## Ru(0001) whose terrace holds 4.0 Cl atoms per nm², etch step *RuO + *Cl → RuOCl(g) (the Ru is an adatom, and takes Cl from the terrace), surface unit cell of 1.01 nm²
rev-vdW-DF2//r²SCAN+rVV10 results
remark: not checked against measurements; a structure isn't fully relaxed; its electronic state is in doubt; the open-shell product is less sure; the product is barely a minimum
E_des(product): 4.81 eV